Simulation summary

Q: What does harmonic transition-state theory on r²SCAN+rVV10//rev-vdW-DF2 give for ScI2* → ScI* + I* on Al/Sc-terminated Al3Sc(111) (remark: the same calculation in rev-vdW-DF2 missed its lab check on barriers)?
A: The lg(k_fwd/s⁻¹) at 200 °C is 2.8, the lg(k_fwd/s⁻¹) at 300 °C is 4.5, the lg(k_fwd/s⁻¹) at 400 °C is 5.7 and the log₁₀(k_−1/s⁻¹), reverse step, per site with θ = 1 for each reacting adsorbate, T = 300 °C is 11.6.